Computed values

HfI2Br [C2/m] (gap: HSE06, wavelength: 589, thickness: 500) was studied in an independent-particle absorption spectrum (r2SCAN, shifted to HSE06's gap), where its calculated absorption onset offset E_onset − Eg equals 0.26 eV, its 589 nm refractive index equals 2.17 and its birefringence Δn at 589 nm equals 0.145.
Within DFT-r2SCAN, SrRu2Te5 [I4/mcm] is found to have a total magnetic moment per atom of 0.00 μ_B/atom.
The (11-1) surface of Cr16NiBeCd6S32 [Cm] was studied in DFT-r2SCAN (remark: may be polar), where its specific surface energy equals 0.99 J/m2.
Nb4Ru3Ba7O21 [R3] was studied in DFT-r2SCAN (remark: the magnetic order is undecided), where its total magnetic moment per atom equals 0.06 μ_B/atom.